otherwise H-covered Si(110), band of the bend of SiH bonded to three Si (the higher in wavenumber of 2 such; 2 modes per cell) at the reacting site after the step Si2H6(g) → SiH3* + SiH3* (at two bonded surface atoms (bare Ge and bare Ge)), 1.3 nm² cell by GGA-PBEsol (remark: not checked against measurements; the product may have lower forms) -> infrared intensity (per cell, field normal to the surface) 0.0 km/mol
H/a-InGaZnO4 (5.2 atoms nm⁻² adsorbed on the clean surface), 1.16 nm² cell by r2SCAN+rVV10 (remark: a rebuilt layer, which a real surface needn't reach; one patch of a glass that a learned potential made) -> highest occupied level of the slab's upper half (relative to vacuum) -5.47 eV, lowest unoccupied level of the slab's upper half (relative to vacuum) -4.28 eV